- I4/mmm Ca4As2O(001) on Pm-3m KMgF3(100): r2SCAN+rVV10 separation work 0.59 J/m2, shortest distance across the interface 2.32 Å, interfacial dipole shift 0.72 eV
- InP(110) contacted by Au(110): r2SCAN+rVV10 with HSE06 band edges (remark: this method failed a lab check: a barrier's change between two metals on one substrate) n-type SBH 0.39 eV, p-type SBH 0.99 eV [observed: Au on InP: Schottky barrier for electrons = 0.5 eV (single crystal, (110) face, in situ cleaved, n-type, UPS), Schottky barrier for holes = 0.77 eV (Fermi level above valence maximum at interface, from Schottky barrier data)]